DFT results

[HSE] Ru2CuPtO8 (space group Immm), biaxially strained by -1.5% in the (100) plane (remark: without LO-TO splitting): highest zone-center phonon frequency = 855 cm-1
[r²SCAN] PbB2HfSe6 (space group R-3) (remark: without LO-TO splitting): highest zone-center phonon frequency = 713 cm-1
[r²SCAN] MgWCl6 (space group R-3) (remark: without LO-TO splitting): highest zone-center phonon frequency = 362 cm-1
[DFT-LDA] CdYSn2 (space group P4/mmm) (remark: without LO-TO splitting): highest zone-center phonon frequency = 179 cm-1